Crystal, Space group, Case, Theory, Volume [Å³/atom]
TaMoC, "P21212, #18", spin polarisation off, r2SCAN, 13.0